[r2SCAN+U] monoclinic InMoO4 (space group #14): C46 = 14.5 GPa
[r²SCAN] hexagonal WSi2 (space group P6222): C11 = 466 GPa, C12 = 82.7 GPa, C13 = 150 GPa, C33 = 449 GPa, C44 = 156 GPa
[r²SCAN] cubic Ba2YPdO6 (space group #225): C11 = 278 GPa, C12 = 71.7 GPa, C44 = 60.4 GPa
[r2SCAN+rVV10] orthorhombic Ba2TaAs3 (space group #63): C11 = 82.1 GPa, C12 = 32.8 GPa, C13 = 47.0 GPa, C22 = 104 GPa, C23 = 35.6 GPa, C33 = 62.2 GPa
[r2SCAN+rVV10] monoclinic C12H9EuN2O8 (space group #9): C44 = 13.5 GPa, C55 = 8.1 GPa, C66 = 18.0 GPa, C15 = -4.4 GPa, C25 = -1.0 GPa, C35 = 1.2 GPa
[r²SCAN] Rb2NaRhF6 (space group Fm-3m): C11 = 97.0 GPa, C12 = 25.2 GPa, C44 = 23.4 GPa
[r2SCAN+U] Ba2CaMnO6 (space group C2/c): C46 = 13.5 GPa
[r²SCAN] monoclinic AgPd2F6 (space group #12): C11 = 42.9 GPa, C12 = -7.2 GPa, C13 = 0.3 GPa, C22 = 54.5 GPa, C23 = 23.7 GPa, C33 = 26.0 GPa
[r²SCAN] triclinic Ag5Au3S4 (space group #1): C11 = 71.4 GPa, C12 = 43.8 GPa, C13 = 29.9 GPa, C22 = 67.6 GPa, C23 = 32.4 GPa, C33 = 27.6 GPa
[r²SCAN] triclinic Sr4Zr4O11 (space group #1): C24 = 3.3 GPa, C25 = 0.4 GPa, C26 = 17.7 GPa, C34 = 3.1 GPa, C35 = -0.4 GPa, C36 = -0.1 GPa
[r2SCAN+rVV10] orthorhombic RbAs (space group #19): C44 = 6.8 GPa, C55 = 13.5 GPa, C66 = 4.6 GPa
[r²SCAN] tetragonal Mg5CuIn4 (space group #123): C11 = 72.7 GPa, C12 = 35.0 GPa, C13 = 46.1 GPa, C33 = 58.7 GPa, C44 = 16.9 GPa, C66 = 30.5 GPa